Simulation summary

rev-vdW-DF2 gives Al(CH3)Br adsorbed on Al-terminated D023-ZrAl3(110) a closest Al(ads)–Zr(surf) contact of 2.80 Å, a minimum Al-Al bond length between adsorbate and surface of 2.88 Å, a closest Br(ads)–Al(surf) contact of 2.54 Å, a r(Al–Br) within the adsorbate of 2.60 Å, a r(Al–C) within the adsorbate of 1.97 Å and a r(C–H) within the adsorbate of 1.10 Å.